Calculated properties

Calculations on strontium selenite in P2$_{1}$/m with optB86b-vdW yield a mass density of 4.66 g cm⁻³ and a ΔE vs. competing phases of -122 meV per atom.
With DFT (r2SCAN), we obtain for ErAuGe in P63mc a mass density of 11.91 g cm⁻³, a ΔE vs. competing phases of -96 meV per atom and an electronic density of states at the Fermi level N(E$_{F}$) of 0.10 per eV per atom.
Calculations on In$_{2}$Pd$_{3}$Sr in P6/mmm with DFT (r2SCAN) yield a mass density of 8.33 g cm⁻³, a ΔE vs. competing phases of 20 meV per atom, an E$_{coh}$ of 3.85 eV per atom and an electronic density of states at the Fermi level N(E$_{F}$) of 0.22 per eV per atom.
With DFT (r2SCAN), we obtain for YNbRu2 in P4/mmm a mass density of 9.04 g cm⁻³, a ΔE vs. competing phases of -12 meV per atom, an E$_{coh}$ of 6.16 eV per atom and an electronic density of states at the Fermi level N(E$_{F}$) of 0.41 per eV per atom.
Calculations on CuHg$_{2}$InSe$_{4}$ in Cm with DFT (r2SCAN) yield a mass density of 6.90 g cm⁻³, a ΔE vs. competing phases of 24 meV per atom and an E$_{coh}$ of 2.55 eV per atom.
With r2SCAN+D4, we obtain for Nb$_{2}$PtSe$_{7}$ in C2/m a mass density of 6.90 g cm⁻³, a ΔE vs. competing phases of 19 meV per atom and an electronic density of states at the Fermi level N(E$_{F}$) of 0.12 per eV per atom.
Calculations on LuNaTe$_{2}$ in R$\bar{3}$m with r2SCAN+rVV10 yield a mass density of 6.25 g cm⁻³, a ΔE vs. competing phases of -109 meV per atom and an E$_{coh}$ of 4.16 eV per atom.
Calculations on O$_{10}$TlV$_{4}$ in C2/m with DFT (r2SCAN) yield a mass density of 4.65 g cm⁻³, a ΔE vs. competing phases of 2 meV per atom, an E$_{coh}$ of 5.68 eV per atom and an electronic density of states at the Fermi level N(E$_{F}$) of 0.14 per eV per atom.